When PF₃ adsorbed on the Al/Rh termination of RhAl(110) is calculated with rev-vdW-DF2, the d_min(P–Rh), adsorbate P to surface Rh is 2.18 Å and the d(F–P) in the adsorbate is 1.58 Å.